Computed values

Crystal  Space group  Case  Theory  Remark  Result
hexagonal Ti3Ir2NiAl3  P-62m  -  HSE12s  -  density of states within about 0.4 eV of the Fermi level 0.165 states/eV per atom
NbP2  C2/m  (110) surface, 12.0 Å film  HSE  -  calculated band gap 0.00 eV
Hf2VS3Se3  Cm  sheet, 1 layer  rVV10  -  work function 5.79 eV
cubic BaSrSi  F-43m  neutral vacant Sr site, 24-atom cell, from the pure elements  MACE-MPA-0 (machine-learned potential)  -  formation energy 1.66 eV
cubic Ti6Rh7Al16  Fm-3m  Zr on the Ti site, 1 in 6  r2SCAN-L  -  substitution energy -0.47 eV
Mo2Zn9Al3  P-3m1  neutral Al-on-Zn antisite (next to 2 Al, 2 Mo and 6 Zn), 42-atom cell  HISS  -  density of states within about 0.4 eV of the Fermi level 0.236 states/eV per atom
Hf2ZrFe  Cmc21  -  r²SCAN  -  formation energy 0.00 eV per atom
monoclinic BaSrBi4S12  C2/m  -  HSE12  -  calculated band gap 1.10 eV
tetragonal CaMg2Au2  P4/mmm  neutral Au-on-Ca antisite, 30-atom cell  AM05  doubtful: the cell's symmetry or starting geometry may have kept it from a lower structure  density of states within about 0.4 eV of the Fermi level 0.421 states/eV per atom
trigonal Sr2Zn6Sn3  P31m  neutral Sr-on-Sn antisite, 33-atom cell, from the pure elements  rMS-RPBEl  doubtful: it includes the strain energy of another functional's geometry  formation energy 1.43 eV
Ir4Rh5Ni  P4/mmm  (110) surface, 5.7 Å film  HSE  -  density of states within about 0.2 eV of the Fermi level 0.599 states/eV per atom; spin polarisation near the Fermi level -6.51 %; largest spin moment on one atom 1.304 μB
cubic PtAsN  P2_13  -  r²SCAN  -  mean electron effective mass 0.34 electron masses